Computed values

Cs3Rb2NaCl6 in C2/m was studied in r²SCAN+rVV10, where its density-of-states mass of conduction electrons equals 0.43 m_e, its NC (300 K) equals 7.2e+18 cm⁻³, its gap to the next-higher conduction band equals 1.30 eV, its effective mass of holes equals 6.6 m_e, its effective hole mass for density of states calculations equals 10 m_e and its valence-band effective DOS at room temperature equals 8e+20 cm⁻³. CeHBr2 in P63/mmc, hexagonal was studied in r²SCAN+rVV10, where its density-of-states mass of conduction electrons equals 39 m_e, its NC (300 K) equals 6.2e+21 cm⁻³, its energy offset of the next same-spin conduction band equals 0.00 eV, its effective mass of holes equals 49 m_e, its effective hole mass for density of states calculations equals 18 m_e and its valence-band effective DOS at room temperature equals 1.9e+21 cm⁻³. Ca2ThNpN4 in P2/m, monoclinic was studied in r2SCAN meta-GGA, where its density-of-states mass of conduction electrons equals 0.68 m_e, its NC (300 K) equals 1.4e+19 cm⁻³, its energy offset of the next same-spin conduction band equals 0.00 eV, its effective mass of holes equals 0.81 m_e, its effective hole mass for density of states calculations equals 1.4 m_e and its valence-band effective DOS at room temperature equals 4.1e+19 cm⁻³. Within r2SCAN meta-GGA, SrAu2O4 in I41/a, tetragonal is found to have a density-of-states mass of conduction electrons of 4.2 m_e, a NC (300 K) of 2.2e+20 cm⁻³, a gap to the next-higher conduction band of 0.53 eV, an effective mass of holes of 5.5 m_e, an effective hole mass for density of states calculations of 16 m_e and a valence-band effective DOS at room temperature of 1.6e+21 cm⁻³. K2CaUS4 in P2/m, monoclinic was studied in r²SCAN+rVV10, where its density-of-states mass of conduction electrons equals 2.8 m_e, its NC (300 K) equals 1.1e+20 cm⁻³, its energy offset of the next same-spin conduction band equals 0.15 eV, its energy separation to the opposite-spin conduction band minimum equals 0.85 eV, its effective mass of holes equals 2.0 m_e and its effective hole mass for density of states calculations equals 3.0 m_e. NaTl2Sc3F12 in R-3m, rhombohedral was studied in r2SCAN meta-GGA, where its density-of-states mass of conduction electrons equals 1.3 m_e, its NC (300 K) equals 3.9e+19 cm⁻³, its gap to the next-higher conduction band equals 0.33 eV, its effective mass of holes equals 9.8 m_e, its effective hole mass for density of states calculations equals 10 m_e and its valence-band effective DOS at room temperature equals 8.2e+20 cm⁻³. Within r2SCAN meta-GGA, Mg2CoH4 in Cmcm, orthorhombic is found to have a density-of-states mass of conduction electrons of 0.97 m_e, a NC (300 K) of 2.4e+19 cm⁻³, an energy offset of the next same-spin conduction band of 0.68 eV, an effective mass of holes of 2.0 m_e, an effective hole mass for density of states calculations of 3.3 m_e and a valence-band effective DOS at room temperature of 1.5e+20 cm⁻³. Within r²SCAN+rVV10, LiCeEuSe3 in Cmcm is found to have a density-of-states mass of conduction electrons of 0.77 m_e, a NC (300 K) of 1.7e+19 cm⁻³, an energy offset of the next same-spin conduction band of 0.19 eV, an energy separation to the opposite-spin conduction band minimum of 0.19 eV, an effective hole mass for density of states calculations of 49 m_e and a valence-band effective DOS at room temperature of 8.7e+21 cm⁻³.